DFT results

[r²SCAN+rVV10] HgGa4As4S (space group R3m): formation energy = -0.4 eV per atom
[r2SCAN meta-GGA] Ti3GeO8 (space group P-43m, cubic): formation energy = -2.8 eV per atom
[r2SCAN meta-GGA] zircon-type LuVO4 (space group I41/amd): formation energy = -3.3 eV per atom
[HSE06 hybrid DFT] strontium zinc oxide (SrZnO2) (space group Pnma, orthorhombic): formation energy = -2.2 eV per atom
[r²SCAN+rVV10] Sc6GeTe5 (space group C2/m): formation energy = -1.3 eV per atom
[optB86b-vdW] Si2S (space group Cmcm, orthorhombic): formation energy = -0.2 eV per atom
[r²SCAN+rVV10] CeTe2I2 (space group C2/m, monoclinic): formation energy = -1.1 eV per atom
[r²SCAN+U] Mg3FeGe2O8 (space group Pmc21): formation energy = -2.4 eV per atom